orthorhombic platinum monosilicide (space group #62), freestanding NW (wire axis ∥ [001], D = 0.76 nm), 18 atoms/cell, cell formula Pt9Si9 | r²SCAN (remark: not checked against measurements; partly reconstructed from the ideal cut) | E − E_bulk per atom at 0 K 0.843 eV atom⁻¹ | energy relative to bulk, normalised to the nominal surface area (T = 0 K) 1.71 J/m²
cubic ruthenium monoaluminide (space group #221), unsupported (111) film with a thickness of 3.01 nm, made, 35-layer slab, Al-terminated on both sides | r²SCAN (remark: not checked against measurements) | per-atom excess energy E_exc vs. bulk (0 K, extra atoms vs. Al metal) 0.110 eV atom⁻¹ | 0 K surface excess energy per nominal area with a metallic Al reservoir for off-stoichiometric atoms 2.00 J/m²
cubic PtAl (space group #198), unsupported (100) film with a thickness of 0.49 nm, made, 4-atomic-layer slab, Al/Pt termination on both sides, each cut 0.92 Å above the adjacent Al/Pt layer | PBEsol on rescaled r2SCAN geometries (remark: not checked against measurements) | E − E_bulk per atom at 0 K 0.606 eV atom⁻¹ | energy relative to bulk, normalised to the nominal surface area (T = 0 K) 1.64 J/m²
tetragonal titanium monoaluminide (space group #123), unsupported (001) film with a thickness of 0.61 nm, made, hkl in the 4-atom cell basis, number of atomic layers = 3, both surfaces terminated by Al | r²SCAN (remark: not checked against measurements) | per-atom excess energy E_exc vs. bulk (0 K, extra atoms vs. Al metal) 0.444 eV atom⁻¹ | 0 K surface excess energy per nominal area with a metallic Al reservoir for off-stoichiometric atoms 1.35 J/m²
cubic copper (space group #225), unsupported (100) film with a thickness of 1.43 nm, made, 8 monolayers | r²SCAN (remark: not checked against measurements) | E − E_bulk per atom at 0 K 0.170 eV atom⁻¹ | energy relative to bulk, normalised to the nominal surface area (T = 0 K) 1.70 J/m²
tetragonal moly disilicide (space group #139), freestanding NW (wire axis ∥ [110], D = 0.82 nm), 18 atoms/cell, cell formula Mo6Si12 | RPBE on rescaled r2SCAN geometries (remark: not checked against measurements) | E − E_bulk per atom at 0 K 0.765 eV atom⁻¹ | energy relative to bulk, normalised to the nominal surface area (T = 0 K) 1.85 J/m²
Mo (space group Im-3m), free-standing 1.64 nm diameter [111] nanowire, 37 atoms per repeat | r²SCAN (remark: not checked against measurements) | E − E_bulk per atom at 0 K 0.758 eV atom⁻¹ | energy relative to bulk, normalised to the nominal surface area (T = 0 K) 3.18 J/m²
cubic scandium trialuminide (space group #221), unsupported (100) film with a thickness of 0.61 nm, made, 3-layer slab, Al-terminated on both sides | r²SCAN (remark: not checked against measurements) | per-atom excess energy E_exc vs. bulk (0 K, extra atoms vs. Al metal) 0.492 eV atom⁻¹ | 0 K surface excess energy per nominal area with a metallic Al reservoir for off-stoichiometric atoms 1.42 J/m²